compound	system	functional	remark	segregation energy from its most stable site in bulk Rh (negative if bound) (most stable site) [eV]
manganese-containing Σ = 3 (111)[1-10] symmetrical tilt (coherent twin) boundary in face-centred cubic Rh	1.33 solute atoms per nm²	RPBE	the same calculation in r2SCAN missed its lab check	-0.06